Calculated properties

## gas-phase dissociative electron attachment e⁻ + TiCpF3 → TiCpF2 + F⁻
r2SCAN-D4//ωB97X-D3(BJ) results
remark: not checked against measurements
E<sub>th</sub> (thermochemical, 0 K): 2.33 eV